{"formula": "planar-constrained hexagonal h-AlN with 50% of the cations replaced by Y", "case": "zero stress, one Al24Y24N48 special quasirandom structure (SQS)", "xc": "r2SCAN+rVV10", "V per cation [Å³]": 26.93, "lattice constant ratio (c/a)": 1.290}
{"formula": "potassium–arsenic neutral-atom pair in isolation", "case": "lowest electronic state found, relative to the separated-atom limit", "xc": "scalar-relativistic LDA", "remark": "not checked against measurements", "potential energy of interaction with the atoms 0.2 Å apart [eV]": 11500.0, "potential energy of interaction with the atoms 0.25 Å apart [eV]": 7017.9, "potential energy of interaction with the atoms 0.3 Å apart [eV]": 4544.3, "potential energy of interaction with the atoms 0.35 Å apart [eV]": 3110.6, "potential energy of interaction with the atoms 0.4 Å apart [eV]": 2231.7, "potential energy of interaction with the atoms 0.45 Å apart [eV]": 1632.8}
{"formula": "a-InGaZnO4 obtained at a quenching rate of 3 K ps⁻¹", "case": "24 Zn atoms, pristine structure from quench run 7", "xc": "r2SCAN", "remark": "not checked against measurements; a learned potential made the glass", "standard deviation of per-atom Zn 1s binding-energy shifts in the initial-state approximation [eV]": 0.26, "lowest initial-state Zn 1s BE shift relative to the site average [eV]": -0.63, "max. initial-state Zn 1s BE shift (vs. the mean of these Zn atoms) [eV]": 0.46}
{"formula": "4H-SiC", "case": "substitutional calcium on the silicon site (Ca_Si), Si_k site, net magnetic moment 2 μB when the charge is 0 and 1 μB when it is -1", "xc": "r2SCAN", "remark": "the spin is unsure; such energies were too low in their lab check", "vertical optical emission energy, conduction band to defect, charge 0 before capture [eV]": 1.55, "vertical photoionization energy for electron emission from charge state -1 [eV]": 2.10, "E_em^vert (h⁺ capture, initial q = -1) [eV]": 0.51, "vertical optical transition energy for hole ionization at q = 0 [eV]": 1.06}
{"formula": "CHC adsorbed on Mo(110) with an O precoverage of 6.2 nm⁻²", "case": "slab area 1.12 × 10⁻¹⁴ cm² per cell", "xc": "RPBE//rev-vdW-DF2", "remark": "the same calculation in rev-vdW-DF2 missed its lab check on clean surfaces", "ΔE_form (ref. CH4(g) and H2(g)) [eV]": 2.49, "weakening of adsorption relative to the clean surface (positive if weaker) [eV]": 0.78}
{"formula": "AlN (wurtzite), La content 33.3% of cation sites", "case": "zero stress, one Al32La16N48 special quasirandom structure (SQS)", "xc": "HSE06 on r2SCAN+rVV10 geometries", "remark": "this method missed its lab check", "calculated VBM–CBM gap (counting any defect levels) [eV]": 2.90}
{"formula": "gas-phase reaction Si(NMe2)3(NEtMe) → Si(NHMe)(NMe2)3 + C2H4", "xc": "PBE0-D3(BJ)", "remark": "not checked against measurements", "single-step barrier height in enthalpy at 298 K [kJ mol⁻¹]": 279.2, "entropy of activation at 298 K and 1 bar (one step) [J/(mol K)]": -8}
{"formula": "triclinic ZrHfO4", "sg": "P-1, triclinic", "case": "substitutional lanthanum on the hafnium site (La_Hf), alloy with ordered site occupancies", "xc": "r2SCAN", "La–O nearest-neighbour bond length for charge +1 [angstrom]": 2.23, "lanthanum displacement from the lattice site in the +1 charge state [angstrom]": 0.22, "La–O nearest-neighbour bond length for charge 0 [angstrom]": 2.24, "lanthanum displacement from the lattice site in the 0 charge state [angstrom]": 0.19}
{"formula": "TiAl", "sg": "P4/mmm", "case": "F migration by the interstitial mechanism, in the fastest direction, along [001], under 1 bar of F2, as if the solution stayed dilute and no compound formed", "xc": "r2SCAN + harmonic transition-state theory", "remark": "not checked against measurements; run without spin, though r2SCAN would give the crystal moments; beyond the dilute limit, so only a formal value", "common logarithm of the permeability coefficient in atoms per metre per second at 100 °C": 36.7, "common logarithm of the permeability coefficient in atoms per metre per second at 400 °C": 28.6, "common logarithm of the permeability coefficient in atoms per metre per second at 800 °C": 24.8}
{"formula": "the gas-phase abstraction Ni(tmeda)Cl2 + CH3 → Ni(CH3N(CH2)CH2CH2N(CH3)CH3)Cl2 + CH4", "case": "tmeda: tetramethylethylenediamine", "xc": "ωB97M-V//ωB97X-D3(BJ)", "remark": "this method missed its lab check on transition metals' reaction enthalpies; spin-contaminated", "298 K reaction enthalpy [kJ mol⁻¹]": -83.5, "ΔG_rxn (100 °C, 1 bar) [kJ mol⁻¹]": -80.1, "ΔG_rxn (200 °C, 1 bar) [kJ mol⁻¹]": -78.9, "ΔG_rxn (300 °C, 1 bar) [kJ mol⁻¹]": -77.5, "ΔG_rxn (400 °C, 1 bar) [kJ mol⁻¹]": -75.9}
{"formula": "clean W(110)", "case": "reaction [C9H15N2]* + Hf(NMe2)4 → NMe2* + [C9H15N2]Hf(NMe2)3* (Hf(NMe2)4 = tetrakis(dimethylamido)hafnium) at a full inhibitor layer of 1,3-diisopropylimidazol-2-ylidene (bound by IiPr → C9H15N2* + ½ H2; 1.3 per nm²), 1.48 nm² of surface per supercell", "xc": "r2SCAN+rVV10", "remark": "not checked against measurements; from a constrained structure, not a true saddle", "E_TS − E(separated reactants) [eV]": 1.96, "reaction barrier from the adsorbed state [eV]": 3.07}
{"formula": "NiCl2(10-14) facet", "case": "reaction Ni* + 2 Cl* + Hhfac(g) → Ni vacancy + NiCl(hfac)(g) + HCl(g) at a top Ni atom (originally bonded to 5 Cl), periodic surface cell, 1.44 nm² in area", "xc": "ωB97M-V//r2SCAN+rVV10", "remark": "r2SCAN+rVV10 missed its lab check on which materials etch", "overall reaction energy, normalized per atom removed [eV]": 3.19}
{"formula": "clean Pt(111)", "case": "one impact of a neutral 6.8 eV Xe atom, 45° off-normal incidence, aimed along a line 0.94 Å from one top-layer Pt atom and 1.90 Å from another, substrate temperature 0 K, at the instant of maximum force on the projectile", "xc": "r2SCAN+rVV10 on r2SCAN geometries", "remark": "not checked against measurements; one trajectory, not a mean", "potential energy U, with U = 0 for the slab at rest and the projectile infinitely far away [eV]": 1.39}
{"formula": "cubic TaN", "sg": "Fm-3m, cubic", "case": "randomly distributed Ta vacancies, concentration 6% on the tantalum sublattice, 2.9 per 100 sites overall", "xc": "PBEsol", "remark": "the perfect host distorts too; part may come from the host's own distortion", "root-mean-square displacement of atoms from their ideal lattice positions [angstrom]": 0.14, "largest principal strain against the perfect crystal at equal volume (in any cell, uncertain by up to 2 points) [%]": 1.3}
{"formula": "SiHOCH(CH2N(CH3)2)(CH3)* on NiSi(111) (Ni/Si termination)", "xc": "rev-vdW-DF2", "remark": "the surface itself rearranges", "carbon–oxygen bond length in the adsorbate [angstrom]": 1.45, "oxygen–silicon bond length in the adsorbate [angstrom]": 1.91, "silicon–hydrogen bond length in the adsorbate [angstrom]": 1.51}
{"formula": "vacant Zn site at the (21-30)-oriented 180° domain wall in w-ZnO", "case": "IDB*-type boundary kinked every 2½ cells, advancing by displacement of its kinks, defect in the -2 charge state, 89 Å² of wall per defect", "xc": "LDA on r2SCAN+rVV10 geometries", "remark": "not checked against measurements", "pristine-wall migration barrier for the same area of wall [eV]": 0.524}
{"formula": "gaseous InMe(iPr)", "case": "name: isopropyl(methyl)indium", "xc": "PBE0-D3(BJ)//ωB97X-D3(BJ)", "remark": "not checked against measurements", "vertical ionisation energy (VIE) [eV]": 6.59, "adiabatic IE [eV]": 5.67, "electron affinity at the fixed neutral geometry [eV]": 0.81, "EA_ad [eV]": 1.19, "first VDE of the corresponding monoanion [eV]": 1.38}
{"formula": "Si–O bond cleavage in Si(OSiH3)(OH)2-OSiH3 (a cluster model of SiO2) by HF in aqueous solution", "case": "1 further explicit water, etchant at 1 mol/L, associative path", "xc": "PBE0-D3(BJ)/SMD//B3LYP-D4", "remark": "this method missed its lab check; in ωB97M-V/SMD it lies below a neighboring minimum, so is no barrier from that side", "free energy of the third transition state (Si-O bond breaking) with respect to the isolated reactants at 25 °C [kJ mol⁻¹]": 42.6}
{"formula": "dissociation step *B2 → 2 *B on the (110) facet of RhAl terminated by both Al and Rh", "xc": "harmonic transition-state theory on rev-vdW-DF2", "remark": "this method missed its lab check on barriers; the barrier may be too low, as DFT didn't follow the whole path", "log10 k_fwd (s⁻¹) at 200 °C": 4.9, "log10 k_fwd (s⁻¹) at 300 °C": 6.3, "log10 k_fwd (s⁻¹) at 400 °C": 7.4, "log10 of the reverse rate constant in s⁻¹ at 300 °C, per site at unit coverages": 1.5}
{"formula": "amorphous oxide of In and Zn in the atomic ratio 1:1", "case": "O atom (bonded to 2 In and 2 Zn; 3.42 Å from the defect) at interstitial H (charge +1; as a hydroxyl; nearest metals Zn at 2.2 Å, Zn at 2.4 Å, Zn at 2.5 Å, In at 2.6 Å and In at 2.7 Å)", "xc": "LAK on r2SCAN geometries", "remark": "such values missed their lab check; a learned potential made the glass; includes a lasting rearrangement of the glass", "C_Q(¹⁷O) [MHz]": -2.15}
{"formula": "amorphous SiOCN with 11% H (modelled as Si40O40N18C10H14)", "case": "reaction Si-C + H2O → Si-OH + H-C of one molecule with one Si-C bond, at one 1.98 Å bond picked for a low transition state and for a low product, with the attacked Si bonded to 2 O, 1 N and 1 C, and the leaving C to 2 H and 2 Si at angles of 97°, 109° and 140° to the bond", "xc": "r2SCAN+rVV10", "remark": "the glass is a bond-switching model", "ZPE correction to the energy of the reactant complex (relative to the isolated molecule and pristine glass) [eV]": 0.11, "change in zero-point energy from the isolated gas molecule and empty glass to the transition state [eV]": 0.03, "ΔZPE of reaction (vs. free molecule + bare glass) [eV]": 0.14}
{"formula": "manganese at the Σ5 [001](210) symmetrical tilt grain boundary in fcc iridium", "case": "Ir-site substitution, solute areal density 3.03 nm⁻²", "xc": "r2SCAN + Landauer transport", "remark": "this method missed its lab check on pure metals' clean boundaries; what a magnetic solute adds depends strongly on the functional; may not be converged", "spin-up channel area-specific resistance [fΩ m²]": 1.16, "specific resistance for spin-down electrons [fΩ m²]": 1.22}
{"formula": "α-Al2O3", "sg": "R-3c, rhombohedral", "case": "complex of substitutional calcium on the aluminum site and hydrogen in an interstitial position (Ca_Al–H_i), charge +2, C1 symmetry, local vibrational mode: the highest of 2, mainly a stretch of O-H", "xc": "r2SCAN", "remark": "rough, as the stretch pulls hard on its neighbours", "Δω_harm (H→D at the defect) [cm^-1]": -904.3, "ν(H)/ν(D) (harmonic, H → D at the defect)": 1.375, "Δω_harm (¹⁶O → ¹⁸O at an O site 0.99 Å from the defect H) [cm^-1]": -10.2}
{"formula": "m-HfO2", "case": "substitutional hydrogen on the oxygen site (H_O), threefold-coordinated O site, -1 charge state, off-center H, free-carrier scattering neglected, defect concentration 1×10²⁰ cm⁻³, directionally averaged", "xc": "r2SCAN + T-matrix and Boltzmann transport", "remark": "this method missed its lab check on dopants that give free carriers; the defect's scattering is probably a little low; the change in the bonds probably reaches beyond the atoms calculated; the host's anharmonic force constants fit less well than usual", "drop in κ_lat at T = 300 K [%]": 23, "added lattice thermal resistivity Δ(1/κ_L) at 300 K [m K/kW]": 24}